Computed values

r²SCAN run on W2Al3C5 (space group R-3m, No. 166) finished: mass per unit volume = 8.437 g/cm3, average nearest-neighbor distance = 2.118 Å, length of lattice vector a = 3.022 Å, lattice constant c = 37.98 Å, avg. NN distance at the Al site (6 neighbors) = 2.159 Å
GGA-PBEsol run on CrRePt6 (space group P4/mmm) finished: mass per unit volume = 19.83 g/cm3, average nearest-neighbor distance = 2.739 Å, length of lattice vector a = 3.887 Å, lattice constant c = 7.807 Å, avg. NN distance at the Re site (12 neighbors) = 2.740 Å
r²SCAN run on Hf3NbC3N (space group Amm2, No. 38) finished: mass per unit volume = 11.84 g/cm3, average nearest-neighbor distance = 2.255 Å, length of lattice vector a = 3.221 Å, lattice constant b = 6.451 Å, lattice constant c = 9.161 Å, avg. NN distance at the Nb site (6 neighbors) = 2.268 Å
GGA-PBEsol run on Gd4PdO7 (space group C2/m) finished: mass per unit volume = 8.718 g/cm3, average nearest-neighbor distance = 2.150 Å, length of lattice vector a = 12.66 Å, lattice constant b = 3.922 Å, lattice constant c = 8.973 Å, lattice parameter β (conventional cell) = 133.6 degrees
GGA-PBEsol run on Fe6Cu3PdRu2 (space group P4/mmm, No. 123) finished: mass per unit volume = 9.719 g/cm3, average nearest-neighbor distance = 2.532 Å, length of lattice vector a = 2.579 Å, lattice constant c = 21.43 Å, avg. NN distance at the Ru site (12 neighbors) = 2.559 Å
r²SCAN run on AuCd2InSe4 (space group Cm, No. 8) finished: mass per unit volume = 6.227 g/cm3, average nearest-neighbor distance = 2.591 Å, length of lattice vector a = 15.86 Å, lattice constant b = 4.300 Å, lattice constant c = 7.530 Å, lattice parameter β (conventional cell) = 117.7 degrees
GGA-PBEsol run on CoPtIr2Si4 (space group Pm, No. 6) finished: mass per unit volume = 11.44 g/cm3, average nearest-neighbor distance = 2.355 Å, length of lattice vector a = 5.391 Å, lattice constant b = 3.341 Å, lattice constant c = 6.050 Å, lattice parameter β (conventional cell) = 90.45 degrees
HSE06 run on KBiSn2O6 (space group R3, No. 146) finished: mass per unit volume = 7.155 g/cm3, average nearest-neighbor distance = 2.129 Å, length of lattice vector a = 5.733 Å, lattice constant c = 14.22 Å, avg. NN distance at the Sn site (6 neighbors) = 2.074 Å
r²SCAN run on Pb2FeMoO6 (space group I4/m, No. 87) finished: mass per unit volume = 8.766 g/cm3, average nearest-neighbor distance = 2.097 Å, length of lattice vector a = 5.597 Å, lattice constant c = 8.009 Å, avg. NN distance at the Pb site (12 neighbors) = 2.814 Å
GGA-PBEsol run on NaAu3ZrTe4 (space group Ima2) finished: mass per unit volume = 7.512 g/cm3, average nearest-neighbor distance = 2.790 Å, length of lattice vector a = 8.592 Å, lattice constant b = 10.42 Å, lattice constant c = 12.00 Å
r²SCAN run on Cu2In2SnSb (space group R3m, No. 160) finished: mass per unit volume = 7.602 g/cm3, average nearest-neighbor distance = 2.734 Å, length of lattice vector a = 4.469 Å, lattice constant c = 22.63 Å, avg. NN distance at the Cu site (8 neighbors) = 2.769 Å
HSE06 run on InCuS2 (space group R-3m) finished: mass per unit volume = 4.406 g/cm3, average nearest-neighbor distance = 2.262 Å, length of lattice vector a = 3.877 Å, lattice constant c = 21.07 Å, avg. NN distance at the In site (6 neighbors) = 2.624 Å; vs measured: InCuS2 (chalcopyrite, I-42d): density 4.75 g/cm³
HSE06 run on InGa2BP4 (space group Pm, No. 6) finished: mass per unit volume = 4.211 g/cm3, average nearest-neighbor distance = 2.200 Å
rev-vdW-DF2 run on PdSiS4 (space group P2/m, No. 10) finished: mass per unit volume = 3.953 g/cm3, average nearest-neighbor distance = 2.319 Å, length of lattice vector a = 5.527 Å, lattice constant b = 3.385 Å, lattice constant c = 5.902 Å, lattice parameter β (conventional cell) = 91.68 degrees
r²SCAN run on Ga8NAs4Sb3 (space group R3m, No. 160) finished: mass per unit volume = 5.441 g/cm3, average nearest-neighbor distance = 2.408 Å, length of lattice vector a = 4.054 Å, lattice constant c = 79.55 Å, avg. 1NN shell distance (Ga site) = 2.482 Å
r²SCAN run on Ta4Cu (space group I4/m, No. 87) finished: mass per unit volume = 15.39 g/cm3, average nearest-neighbor distance = 2.770 Å, length of lattice vector a = 7.067 Å, lattice constant c = 3.403 Å, avg. NN distance at the Cu site (8 neighbors) = 2.770 Å
r²SCAN run on Cd2SnMg2Se5 (space group I4mm) finished: mass per unit volume = 5.679 g/cm3, average nearest-neighbor distance = 2.779 Å, length of lattice vector a = 4.020 Å, lattice constant c = 28.48 Å, avg. NN distance at the Cd site (6 neighbors) = 2.851 Å
r²SCAN run on Cd3In (space group Pm-3m, No. 221), +1.6% isotropic strain within the (001) plane finished: mass per unit volume = 8.129 g/cm3, average nearest-neighbor distance = 3.181 Å, minimum first-shell distance around Cd = 3.181 Å, distance from cadmium to the furthest atom in its first coordination sphere = 3.228 Å, strain perpendicular to the (001) plane = -1.373 %
GGA-PBEsol run on SnGe3STeSe2 (space group Aem2, No. 39) finished: mass per unit volume = 5.776 g/cm3, average nearest-neighbor distance = 2.636 Å, length of lattice vector a = 7.999 Å, lattice constant b = 11.45 Å, lattice constant c = 8.216 Å
r²SCAN run on La4Ag2CdGa (space group R-3m) finished: mass per unit volume = 7.009 g/cm3, average nearest-neighbor distance = 3.241 Å, length of lattice vector a = 5.417 Å, lattice constant c = 26.67 Å, avg. NN distance at the Cd site (14 neighbors) = 3.531 Å
r²SCAN run on Ni6AlGaSi4 (space group P6/mmm) finished: mass per unit volume = 6.031 g/cm3, average nearest-neighbor distance = 2.358 Å, length of lattice vector a = 4.879 Å, lattice constant c = 7.494 Å, avg. NN distance at the Ni site (10 neighbors) = 2.401 Å
r²SCAN run on RePt6Zn (space group P4/mmm) finished: mass per unit volume = 19.72 g/cm3, average nearest-neighbor distance = 2.745 Å, length of lattice vector a = 3.912 Å, lattice constant c = 7.825 Å, avg. NN distance at the Re site (12 neighbors) = 2.747 Å
GGA-PBEsol run on BaMn2PSb (space group I4mm, No. 107), AFM, alternating (110) planes finished: mass per unit volume = 6.409 g/cm3, average nearest-neighbor distance = 2.507 Å
r²SCAN run on W2CrRuN4 (space group P3m1, No. 156) finished: mass per unit volume = 12.41 g/cm3, average nearest-neighbor distance = 2.092 Å, length of lattice vector a = 2.815 Å, lattice constant c = 11.24 Å, avg. NN distance at the W site (6 neighbors) = 2.159 Å
r²SCAN run on Cs6BiSbS6 (space group R3m, No. 160) finished: mass per unit volume = 4.053 g/cm3, average nearest-neighbor distance = 2.894 Å, length of lattice vector a = 11.44 Å, lattice constant c = 14.32 Å, avg. 1NN shell distance (S site) = 2.479 Å
r²SCAN run on TaAu3 (space group Fm-3m, No. 225) finished: mass per unit volume = 18.54 g/cm3, average nearest-neighbor distance = 2.821 Å, length of lattice vector a = 6.515 Å, avg. NN distance at the Au site (8 neighbors) = 2.821 Å
r²SCAN+rVV10 run on CO2 (space group Pa-3) finished: mass per unit volume = 1.814 g/cm3, average nearest-neighbor distance = 1.160 Å, d_min(C–any atom) = 1.160 Å; vs measured: density 1.54 g/cm³ (solid, 194.7 K, initial density of shock-experiment sample)
r²SCAN run on InScPt2Ga2 (space group P-3m1, No. 164) finished: mass per unit volume = 10.97 g/cm3, average nearest-neighbor distance = 2.673 Å, length of lattice vector a = 4.390 Å, lattice constant c = 6.252 Å, avg. NN distance at the In site (14 neighbors) = 3.058 Å
r²SCAN run on MgAl2SnO6 (space group P-3m1, No. 164) finished: mass per unit volume = 4.318 g/cm3, average nearest-neighbor distance = 1.877 Å, length of lattice vector a = 3.083 Å, lattice constant c = 13.69 Å, avg. NN distance at the Sn site (6 neighbors) = 2.062 Å
r²SCAN run on Mo4Ge3Sn (space group Amm2, No. 38), P = 1 GPa finished: mass per unit volume = 7.429 g/cm3, average nearest-neighbor distance = 2.460 Å, avg. NN distance at the Mo site (4 neighbors) = 2.555 Å
r²SCAN run on Sc3AsOS2 (space group C2/m) finished: mass per unit volume = 3.554 g/cm3, average nearest-neighbor distance = 2.393 Å, length of lattice vector a = 16.90 Å, lattice constant b = 3.641 Å, lattice constant c = 9.254 Å, lattice parameter β (conventional cell) = 107.9 degrees
HSE06 run on YSc2GaN4 (space group P1, No. 1), 50% unlike-species pairs, P1 ordering finished: mass per unit volume = 5.350 g/cm3, average nearest-neighbor distance = 2.159 Å, length of lattice vector a = 5.530 Å, lattice constant b = 6.396 Å, lattice constant c = 6.482 Å